NaCsGeBr6 [F-43m] was studied in PET-MAD-S 1.6 (machine-learned potential), where its polycrystalline longitudinal sound velocity equals 2.516 km s⁻¹, its transverse elastic wave velocity in the polycrystal equals 1.321 km s⁻¹ and its θD from elastic constants equals 133.6 K.